With GGA-PBEsol, we obtain for tetragonal CaScSb (P4/nmm, no. 129) a density of electronic states g(E) within roughly 0.4 eV on either side of the Fermi level of 1.017 states/eV per atom.

With r2SCAN+rVV10, we obtain for the point defect V_Zn[0] in rhombohedral MnZnTi2O6 (R3, no. 146) (40-atom supercell, referenced to the pure elements) a formation energy E_f of 2.6 eV.

With GGA-PBEsol, we obtain for the point defect Al_C in cubic AgBC4N4 (P-43m, no. 215) (1 in every 16 substituted) a total spin moment per cell of 1 μ_B and a largest local magnetic moment (spin contribution) of 0.596 μ_B.

Calculations on the point defect In_Ge (9-fold site) in orthorhombic Y5Ge3 (Fmmm, no. 69) (1 in every 12 substituted) with r2SCAN+rVV10 yield a substitutional energy of 1.2 eV.

With HSE06+D3(BJ), we obtain for a sheet of O3-CoO2 (number of layers: 4) a magnetic moment per atom of 0.3 Bohr magnetons per atom.

With GGA-PBEsol, we obtain for a (10-11) film of Ti3In2 (thickness ≈ 8 Å, indexed as {411} in the underlying cubic cell) a work function of 4.2 eV.

With r²SCAN, we obtain for the point defect V_Sc[0] in tetragonal ScTiCu4Al2 (P4/mmm, no. 123) (32-atom supercell, referenced to the pure elements) a formation energy E_f of 2.8 eV.

Calculations on the tetragonal Ti4RuPd (101) surface (P4/mmm, no. 123) (8.7 Å thick) with r²SCAN yield a density of electronic states g(E) within roughly 0.2 eV on either side of the Fermi level of 0.889 states/eV per atom.

With GGA-PBEsol, we obtain for the point defect Mg_Sn in monoclinic Cu2SnTe3 (Cm, no. 8) (1 in every 5 substituted) a density of electronic states g(E) within roughly 0.4 eV on either side of the Fermi level of 0.297 states/eV per atom.

With PET-MAD-S 1.6 (machine-learned potential), we obtain for the point defect V_Mg[0] in rhombohedral Mg2Zn3Al (R-3m, no. 166) (24-atom supercell, referenced to the pure elements) a formation energy E_f of 1.0 eV.

Calculations on the orthorhombic CsBeF3 (001) surface (P2_12_12_1, no. 19) (12.9 Å thick) with HISS yield a valence band maximum below the vacuum level of 9.6 eV.

With GGA-PBEsol, we obtain for Sn substituting for Al in GaAl2C (P63/mmc) (1 in 36) (remark: doubtful) a substitutional energy of 1.5 eV.

With HSE, we obtain for a neutral Ag vacancy (next to 2 Ag, 6 In and 2 Sn) in Ag3In5Sn (Cm) (27-atom cell, from the pure elements) (remark: doubtful: it includes the strain energy of another functional's geometry) a formation energy E_f of 0.1 eV.

Calculations on the monoclinic FePTe (001) surface (P2_1/c, no. 14) (5.5 Å thick) with r²SCAN yield a work function of 4.5 eV.

Calculations on the tetragonal YAgSe2 (001) surface (P-42_1m, no. 113) (12.8 Å thick) with rSCAN (remark: doubtful: it includes the strain energy of another functional's geometry) yield a γ_surf of 0.5 J/m².

With GGA-PBEsol, we obtain for the tetragonal BeCd3Te4 (100) surface (I-42m, no. 121) (15.7 Å thick) a CBM depth below vacuum of 4.7 eV.

Calculations on the monoclinic ordered RbCl0.8I0.2 (010) surface (C2/m, no. 12) (9.4 Å thick) with r²SCAN yield a mean nearest-neighbour distance of 3.248 Å, a slab thickness d between the centres of the outermost atoms of 7.911 Å and a shortest interatomic contact of 3.170 Å.

With r2SCAN+rVV10, we obtain for the point defect Sb_Pt in monoclinic CsHPtF6 (C2, no. 5) (1 in every 4 substituted) a calculated largest eigenvalue gap in the neighborhood of the Fermi level of 1.556 eV and a calculated energy gap between occupied and unoccupied states of 0.000 eV.

With sX-LDA, we obtain for the (10-10) surface of KBiS2 (P-3m1) (10.5 Å film) a CBM depth below vacuum of 3.6 eV.

Calculations on the point defect Sn_Ti in LiNbO3-type ZnTiO3 (1 in every 8 substituted) with GGA-PBEsol yield a calculated largest eigenvalue gap in the neighborhood of the Fermi level of 2.822 eV and a calculated energy gap between occupied and unoccupied states of 2.822 eV. In experiments on undoped ZnTiO3 (R-3), the band gap is 3.1 eV.

Calculations on the monoclinic Ge2Si5C (010) surface (Cm, no. 8) (3.7 Å thick) with r2SCAN+D3(BJ)+SOC yield a calculated bandgap of 0.3 eV.

Calculations on Bi substituting for Pd in VPd3 (Pm-3m) (1 in 24) with GGA-PBEsol yield a density of electronic states g(E) within roughly 0.4 eV on either side of the Fermi level of 1.012 states/eV per atom, a spin polarization near the Fermi level of 80.15 %, a total spin moment per cell of 13.71 μ_B and a largest local magnetic moment (spin contribution) of 1.680 μ_B.

Calculations on monoclinic Au2Ga5 (C2/c, no. 15) with GGA-PBEsol (remark: without LO-TO splitting) yield a maximum zone-center phonon frequency (no LO-TO splitting) of 265 1/cm.

Calculations on Pb4Sn4S4Te3Se (Cm) with PET-OMat-S (machine-learned potential) yield a ΔH_f of -0.4 eV per atom.